Within RPBE, the (110) surface of Cu1 Ga2 Rh1 (space group Cmme, #67) (remark: on (110), next to Rh) is found to have a transition-state energy ETS for dissociative adsorption of H2 with the RPBE functional of 0.13 eV.
The (114) surface of Cu12 Ga3 Ni1 (space group P4/mmm, #123) was studied in RPBE (remark: on (114), next to Ni), where its transition-state energy ETS for dissociative adsorption of H2 with the RPBE functional equals 0.14 eV.